* As2 K2 S6 Sn1 (P-3, no. 147): r2SCAN+rVV10 magnetic moment 0.00 μB/atom
* Ta4NbC4 (I4/m): r2SCAN volume 12.2 Å^3/atom
* (3 1 1) Fe7 In1 N2 surface (Fm-3m, no. 225): r2SCAN surface formation energy 1.63 J m-2
* MnNi7As2 (I4/mmm): r2SCAN largest atomic magnetic moment 3.67 μ_B, μ0M 0.00 T, unsigned degree of spin polarisation at EF 0.00 %, energy of the lowest non-ferromagnetic order relative to the ferromagnetic state -8 meV per magnetic atom